{"compound": "Ba4Sb2O", "space_group": "I4mm", "method": "HSE06 hybrid DFT", "theoretical bandgap [eV]": 1.20}